Calculated properties

With HSE06, we obtain for B on C's site next to B on Si's site in 4H-SiC [P63mc] a binding energy (positive if they attract) (B_C(0) + B_Si(0) → B_C–B_Si(0)) of 1.76 eV, a binding energy (positive if they attract) (B_C(0) + B_Si(-1) → B_C–B_Si(-1)) of 0.64 eV and a binding energy (positive if they attract) (B_C(-1) + B_Si(-1) → B_C–B_Si(-2)) of -0.51 eV.